chalcopyrite magnesium germanium arsenide
functional: PBEsol+D3(BJ)
volume: 24.3 Å³ per atom